First-principles data

PET-OMAD-S (machine-learned potential) gives AgHg2GaSe3S (Cm) a shear modulus (Hill average) of 16.06 GPa, a Young's modulus (Hill average) of 43.82 GPa, a highest zone-centre vibration of the computed cell of 308.9 cm⁻¹, an energy of mixing from AgHg2GaSe4 and AgHg2GaS4 in the I-42m structure of 2.272 meV/atom, a Poisson's ratio (Hill average) of 0.365 and a longitudinal speed of sound in a polycrystal of 3.308 km/s.

DFT (PBEsol) gives Pb5S4Se (C2/m) a shear modulus (Hill average) of 32.24 GPa, a Young's modulus (Hill average) of 81.73 GPa, a Poisson's ratio (Hill average) of 0.267, a longitudinal speed of sound in a polycrystal of 3.592 km/s and a transverse speed of sound in a polycrystal of 2.024 km/s.

DFT (PBEsol) predicts that KAl₂NbO₆ (#146) has a shear modulus (Hill average) of 76.85 GPa, a Young's modulus (Hill average) of 197.5 GPa, an elastic constant C11 of 316.9 GPa, an elastic constant C12 of 133.8 GPa and an elastic constant C13 of 61.76 GPa.

Stillinger-Weber (force field) predicts that Hg₃S₂Se (#31) has a shear modulus (Hill average) of 22.22 GPa, a Young's modulus (Hill average) of 59.58 GPa, a Poisson's ratio (Hill average) of 0.341, a longitudinal speed of sound in a polycrystal of 3.411 km/s, a transverse speed of sound in a polycrystal of 1.677 km/s and an elastic Debye temperature of 189.0 K.

PET-OMat-S (machine-learned potential) predicts that Li₂ZnIn₂Se₄S (#8) has a shear modulus (Hill average) of 16.93 GPa, a Young's modulus (Hill average) of 43.91 GPa, a Poisson's ratio (Hill average) of 0.297, a longitudinal speed of sound in a polycrystal of 3.702 km/s, a transverse speed of sound in a polycrystal of 1.989 km/s and an elastic Debye temperature of 224.7 K.

GAM predicts that Pb₃CdS₄ (#47) has a shear modulus (Hill average) of 24.92 GPa, a Young's modulus (Hill average) of 63.81 GPa, a Poisson's ratio (Hill average) of 0.280, a longitudinal speed of sound in a polycrystal of 3.513 km/s, a transverse speed of sound in a polycrystal of 1.942 km/s and an elastic Debye temperature of 214.5 K.

PET-MAD-S 1.6 (machine-learned potential) predicts that CdGaAsS (#160) has a shear modulus (Hill average) of 29.14 GPa, a Young's modulus (Hill average) of 75.36 GPa, an elastic constant C11 of 101.3 GPa, an elastic constant C12 of 38.15 GPa, an elastic constant C13 of 36.43 GPa and an elastic constant C33 of 123.9 GPa.

DFT (PBEsol) gives MgLa2GeO6 (C2/m) a shear modulus (Hill average) of 75.05 GPa, a Young's modulus (Hill average) of 194.8 GPa, a Poisson's ratio (Hill average) of 0.298, a longitudinal speed of sound in a polycrystal of 6.225 km/s and a transverse speed of sound in a polycrystal of 3.342 km/s.

PET-MAD-S 1.6 (machine-learned potential) gives MgHg₂Zn₂S₅ (#160) a shear modulus (Hill average) of 19.39 GPa, a Young's modulus (Hill average) of 52.68 GPa, an elastic constant C11 of 85.51 GPa, an elastic constant C12 of 49.28 GPa, an elastic constant C13 of 45.52 GPa and an elastic constant C33 of 108.9 GPa.

Stillinger-Weber (force field) gives Zn4SSe2Te (Pmm2) a shear modulus (Hill average) of 35.15 GPa, a Young's modulus (Hill average) of 92.39 GPa, a highest zone-centre vibration of the computed cell of 429.4 cm⁻¹, a Poisson's ratio (Hill average) of 0.314, a longitudinal speed of sound in a polycrystal of 5.042 km/s and a transverse speed of sound in a polycrystal of 2.625 km/s.

SevenNet-l3i5 (machine-learned potential) gives Fe₃RuPt₈ (#12) (remark: not the ground state; doubtful: it relaxed to a cell whose proportions differ from the given one's by over 8%) a shear modulus (Hill average) of 63.01 GPa, a Young's modulus (Hill average) of 174.6 GPa, a highest zone-centre vibration of the computed cell of 233.7 cm⁻¹, a Poisson's ratio (Hill average) of 0.386, a longitudinal speed of sound in a polycrystal of 4.403 km/s and a transverse speed of sound in a polycrystal of 1.899 km/s.

PET-OMAD-S (machine-learned potential) gives Zr₃Ti₂Zn (#123) a shear modulus (Hill average) of 27.17 GPa, a Young's modulus (Hill average) of 74.25 GPa, an elastic constant C11 of 127.8 GPa, an elastic constant C12 of 68.31 GPa, an elastic constant C13 of 84.63 GPa and an elastic constant C33 of 104.4 GPa.

SevenNet-0 (machine-learned potential) gives Li₂Ga₂SSe₃ (#5) a shear modulus (Hill average) of 15.97 GPa, a Young's modulus (Hill average) of 41.30 GPa, a Poisson's ratio (Hill average) of 0.293, a longitudinal speed of sound in a polycrystal of 3.805 km/s, a transverse speed of sound in a polycrystal of 2.058 km/s and an elastic Debye temperature of 239.6 K.

DFT (PBEsol) gives LaRhPoO₆ (#149) a shear modulus (Hill average) of 49.64 GPa, a Young's modulus (Hill average) of 132.3 GPa, an elastic constant C11 of 228.6 GPa, an elastic constant C12 of 121.9 GPa and an elastic constant C13 of 97.73 GPa.

PET-OMAD-S (machine-learned potential) predicts that Ti₂MoNi (#123) has a shear modulus (Hill average) of 49.69 GPa, a Young's modulus (Hill average) of 135.2 GPa, an elastic constant C11 of 240.4 GPa, an elastic constant C12 of 146.9 GPa, an elastic constant C13 of 101.2 GPa and an elastic constant C33 of 273.2 GPa.

MACE-MPA-0 (machine-learned potential) predicts that YTaN₂O (#46) has a shear modulus (Hill average) of 101.9 GPa, a Young's modulus (Hill average) of 259.5 GPa, a Poisson's ratio (Hill average) of 0.274, a longitudinal speed of sound in a polycrystal of 6.317 km/s, a transverse speed of sound in a polycrystal of 3.527 km/s and an elastic Debye temperature of 500.7 K.